First-principles data

compound & space group & case & functional & remark & electron affinity [eV] & experiment \\
\hline
BaZn$_{2}$Sb$_{2}$ (11$\bar{2}$0) surface & P$\bar{3}$m1 & 6.8 Å film & r²SCAN+D3(BJ)-ATM & - & 2.83 & - \\
Mg$_{2}$GeO$_{4}$ (010) surface & Pbam & 18.0 Å film & HISS & - & 2.10 & - \\
RbNbCl$_{6}$ (11$\bar{2}$0) surface & R$\bar{3}$ & 14.1 Å film & r2SCAN meta-GGA & - & 5.34 & - \\
BaIrPtO$_{6}$ (11$\bar{2}$0) surface & P312 & 10.6 Å film & DFT (PBEsol) & - & 5.46 & - \\
Cs$_{4}$RuO$_{4}$ (010) surface & C2/m & 13.2 Å film & DFT (PBEsol) & - & 2.74 & - \\
Mg2Pb2SnS5 & R-3m & (11-20) surface, 7.9 Å film & r2SCAN meta-GGA & - & 3.18 & - \\
Bi$_{2}$S$_{2}$Se & - & arsenic at the selenium position in a sheet, 1 in 7 & HISS & - & 6.43 & - \\
CsNa$_{2}$H$_{2}$F (010) surface & Immm & 6.9 Å film & r²SCAN+rVV10 & - & 0.47 & - \\
LiSbF$_{6}$ (10$\bar{1}$0) surface & R$\bar{3}$ & 4.5 Å film & r2SCAN meta-GGA & - & 6.38 & - \\
GaSBr & Pmn2$_{1}$ & two-dimensional structure, 1 layer & SCAN & - & 4.11 & - \\
MgCdSSe & Pm & (010) surface, 10.4 Å film & DFT-LDA & - & 4.22 & - \\
AgInSe$_{2}$ (11$\bar{2}$0) surface & R3m & 8.6 Å film & r2SCAN meta-GGA & - & 4.67 & - \\
PbSnSe$_{2}$ (100) surface & P4/nmm & 4.4 Å film & MS0 & - & 3.38 & - \\
Cd$_{4}$ZnS$_{4}$Te (11$\bar{2}$0) surface & R3m & 8.3 Å film & HSE06 hybrid DFT & - & 3.82 & - \\
Ag$_{2}$TlAsS$_{4}$ (100) surface & I222 & 10.0 Å film & r2SCAN meta-GGA & doubtful: the cells may differ in a second way, such as a distortion that only some of them made, so their differences needn't come from the stated change & 4.13 & - \\
Mg$_{2}$CdZn$_{2}$S$_{5}$ (100) surface & I$\bar{4}$m2 & 7.8 Å film & HSEsol & - & 3.42 & - \\
SbGaTe$_{3}$ & P2$_{1}$/m & two-dimensional structure, 2 layers & DFT-LDA & - & 4.81 & - \\
W$_{2}$S$_{3}$Te & - & selenium at the sulfur position (site 2 of 3) in a sheet, 4.17% Se & r2SCAN meta-GGA & doubtful & 4.37 & - \\
PbCdSTe & R3m & (11-20) surface, 4.2 Å film & r2SCAN meta-GGA & - & 3.27 & - \\
Na$_{2}$CdGeO$_{4}$ (100) surface & I$\bar{4}$ & 5.1 Å film & r2SCAN meta-GGA & - & 2.79 & - \\
α-V$_{2}$O$_{5}$ (100) surface & - & 3.5 Å film & r²SCAN+D3(BJ)-ATM & - & 5.21 & V2O5 (Pmmn): electron affinity = 6.46 eV \\
zinc-blende BePo & F-43m & (110) surface, 12.3 Å film & LAK & - & 2.99 & - \\
KCdSbCl$_{6}$ (11$\bar{2}$0) surface & P312 & 6.8 Å film & N12-SX & - & 3.00 & - \\
CsTlCu$_{2}$Cl$_{4}$ (010) surface & I222 & 7.9 Å film & r2SCAN meta-GGA & - & 2.34 & - \\
SrCaNF & R3m & (11-20) surface, 10.8 Å film & r²SCAN-L & - & 1.69 & - \\
NbSe$_{2}$I$_{2}$ & C2/m & two-dimensional structure, 2 layers & HSE06+D3 & - & 3.80 & - \\
IrSF & P3m1 & two-dimensional structure, 1 layer & EV93 & doubtful & 3.35 & - \\
Pb$_{3}$CdSeTe$_{3}$ (010) surface & Amm2 & 13.2 Å film & HSE06 hybrid DFT & doubtful: the cell's symmetry or starting geometry may have kept it from a lower structure & 4.33 & - \\
BaLaNO (11$\bar{2}$0) surface & R3m & 11.3 Å film & DFT (PBEsol) & - & 1.18 & - \\
Hf$_{2}$Sn$_{2}$PtSe$_{10}$ & Cm & two-dimensional structure, 2 layers & rev-vdW-DF2 & - & 5.09 & - \\
SiGeO4 & Cmmm & (010) surface, 12.3 Å film & PBEsol+D3(BJ) & - & 5.60 & - \\
Ca4GeS5 & - & (100) film, about 9 Å thick (on the ordered crystal's own axes) & DFT (PBEsol) & - & 2.19 & - \\